Within DFT (LDA), a freestanding sheet of SnSSe (#186) (4 layers) (remark: doubtful) is found to have an ionization energy of 6.56 eV.
Within DFT (r2SCAN), a substitutional As impurity at the Sn site (As_Sn) in Ti5Sn3 (#193) (1 in 12) is found to have a lattice constant a of 8.008 Å, a lattice constant c of 5.410 Å, a mean distance from the doped site to its 11 nearest neighbours of 2.817 Å and a change in volume per atom of -1.355 %.
Within DFT (LDA), a neutral Si antisite on the Mg site (Si_Mg) in MgNiSi (#129) (48-atom cell) is found to have a density of states within about 0.4 eV of the Fermi level of 0.484 states/eV per atom.
Within hybrid DFT (HSE06), Bi substituting for V in CV2 (P-3m1) (8.33% Bi) is found to have a density of states within about 0.4 eV of the Fermi level of 0.320 states/eV per atom.
Within MACE-MPA-0 (machine-learned potential), a substitutional Te impurity at the S site (Te_S) (site 6 of 7) in TiMo3S7Se (#6) (1 in 28) (remark: doubtful: it includes the strain energy of another functional's geometry) is found to have a substitution energy of 0.89 eV.
A neutral O vacancy (V_O) (next to 3 Ga and 1 Mg) in MgZnGa4O8 (#160) (28-atom cell, from the pure elements) was studied in DFT (PBEsol), where its defect formation energy equals 4.74 eV.
Y substituting for Zr in Zr6GaBi (Pm-3) (1 in 24) was studied in DFT (r2SCAN), where its density of states within about 0.4 eV of the Fermi level equals 1.123 states/eV per atom.
Within DFT (PBEsol), a neutral Au vacancy in Ba5RhAu2 (Pbam) (32-atom cell) is found to have a density of states within about 0.4 eV of the Fermi level of 0.692 states/eV per atom.